Simulation summary

crystal  symmetry  system  functional  remark  result
AsFeK  P4/nmm, #129  (100) surface, slab thickness = 3.8 Å  DFT-PBEsol  -  surface energy 0.66 J/m²
Al2CMo3  P4_132, #213  oxygen on the carbon site (O_C), site fraction 1/4  MS0  -  density of states within about 0.4 eV of the Fermi level 0.648 states/eV per atom
Pd3Ti5  P4/mmm, #123  neutral palladium-on-titanium antisite (Pd_Ti) (site 2 of 3), periodic cell with 32 atoms  DFT-r2SCAN  -  density of states within about 0.4 eV of the Fermi level 0.994 states/eV per atom
Co2Fe  R3m, #160  manganese on the cobalt site (Mn_Co) (16-fold site), site fraction 1/16  mBEEF  -  density of states within about 0.4 eV of the Fermi level 0.656 states/eV per atom; spin polarisation near the Fermi level -59.37 %; net spin moment of the cell 52.21 μB; largest spin moment on one atom 3.661 μB
Au8GaPt4Sn11  C2, #5  -  HSEsol  -  density of states within about 0.4 eV of the Fermi level 0.309 states/eV per atom
Pd8SbP2  C2/m  (100) surface, 7.1 Å film  DFT-r2SCAN  -  mean distance to the nearest neighbour 2.369 Å; distance between the film's outermost nuclei 6.081 Å; shortest distance between two atoms 2.307 Å
As2PS6  P-31m, #162  -  PBEsol+D3(BJ)  -  volume 18.3 Å³ per atom
BiBrCaTe2  C2/m, #12  -  TM  doubtful: it includes the strain energy of another functional's geometry  energy of formation -1.06 eV per atom